- Sb2S3 (space group R-3m): HSEsol computed E<sub>g</sub> (direct) 0.480 eV [observed: Sb2S3 (Pnma): smallest direct gap 1.72 eV (single crystal, optical absorption)]
- AgNO<sub>2</sub> (space group Imm2, orthorhombic), two-dimensional structure, number of layers: 3: HSE06@PBE computed E<sub>g</sub> (direct) 2.940 eV
- Zn<sub>5</sub>SeTe<sub>4</sub> (space group Imm2, orthorhombic), (100) surface, 4.2 Å slab: GGA-PBEsol computed E<sub>g</sub> (direct) 2.422 eV
- NaBeAs (space group P6<sub>3</sub>/mmc, hexagonal), (11-20) surface, 5.7 Å slab: BLYP computed E<sub>g</sub> (direct) 1.345 eV